DFT results

ωB97M-V//ωB97X-D3(BJ) gives loss of F⁺ from gas-phase SiF(OSiH₃)⁺ leaving neutral Si(OSiH₃) (remark: not checked against measurements) a dissociation energy at 0 K of 14.50 eV.